Calculated properties

| Formula | Symmetry | System | Functional | Remark | Energy relative to the ferromagnetic start [meV per Mn atom] |
|---|---|---|---|---|---|
| Ga1 Mn6 Sn1 | P-6m2 | AFM stacking of FM (0001) layers | AM05 | doubtful: it includes the strain energy of another functional's geometry | -62.78 |
| Cd1 Mn2 O3 | C2/m | spin polarization neglected | AM05 | doubtful: it includes the strain energy of another functional's geometry | 443.5 |